Compound & Case & Theory & Remark & Standard deviation of the whole ESR pattern from In, Ga and H hyperfine splittings [mT] & Standard deviation of the whole ESR pattern from In, Ga and H hyperfine splittings (without the nucleus that adds most) [mT] & Participation ratio of the spin (as a share of a cell of about 170 atoms) \\
\hline
low-density a-InGaZnO$_{4}$ (ρ = 5.24 g/cm³) & O vacancy with one H 3.9 Å away (charge 0; as H on metal; the missing O was bonded to 1 In, 2 Ga and 1 Zn; the metals nearest to the vacant site are In at 2.0 Å, Zn at 2.3 Å, Zn at 2.4 Å, In at 2.6 Å and Zn at 3.5 Å) & LAK on r2SCAN geometries & not checked against measurements; a learned potential made the glass; it may ionize in a larger cell; this form is never the stable one in HSE06 & 350.4 & 52.2 & 0.055 \\